Calculated properties

PtIn [Pm-3m] by r²SCAN+rVV10 → spin polarization of the current (negative for minority spin) 0.00 %, rms Fermi velocity 11.99 10⁵ m/s, minimum plasma frequency over all directions 8.23 eV, ρ0λ 8.8 10⁻¹⁶ Ω m², minimum ρλ over the transport axes 8.8 10⁻¹⁶ Ω m², worst-axis ρλ product 8.8 10⁻¹⁶ Ω m²